Calculated properties

Si-substituted wurtzite ZnO (cation-site fraction 2.08%) with compensating cation vacancies (cation-site fraction 2.08%) (stress-free, Zn46SiO48 SQS supercell, one configuration) was studied in r2SCAN+rVV10 (remark: not checked against measurements), where its piezoelectrically stiffened longitudinal sound velocity along the c axis equals 6.36 km s⁻¹.